C10H5ClO3 (space group P-1) | r2SCAN+rVV10 | effective mass of holes in a direction inclined at 8° to [10−1]: 17 m0 | effective mass of holes in a direction inclined at 26° to [1−10]: 34 m0
Ba4OSe3 (space group Pmm2) | r2SCAN+rVV10 | hole effective mass along [100]: 0.56 m0 | effective mass of holes in the b direction: 2.4 m0 | hole effective mass along the c axis: 2.4 m0